Simulation summary

Formula	System	Functional	Nearest-neighbour O–Bi distance, charge state -2 [Å]
rhombohedral Bi2Te3	O in an interstitial position	r2SCAN+rVV10	2.25